Calculated properties

When CeScSi [I4/mmm, No. 139] is calculated with r2SCAN meta-GGA, the shortest Sc–Si bond length is 2.89 Å and the shortest Ce–Si bond length is 3.18 Å.
When BaCaTiF7 [P21/c] is calculated with r2SCAN+U, the opposite-spin valence band edge below the VBM is 3.83 eV and the opposite-spin CBM relative to the overall CBM is 0.64 eV.